DFT results

Formula & Symmetry & Case & Theory & Dopant donor level below the CBM (HSE06) [eV] & HSE06 depth of the defect's deepest level from the nearer band edge [eV] \\
\hline
TaO(PO4) & P4/n & F on O's site & the study of a defect in HSE06 (with r2SCAN's lattice and size correction) & 1.10 & 1.10 \\